Formula; Space group; Functional; Remark; Mixing energy relative to CsNaZnS₂ and RbNaZnS₂ in the C2/c structure [meV/atom]
CsRbNa₂Zn₂S₄; C2; LAK; doubtful: it includes the strain energy of another functional's geometry; 4.133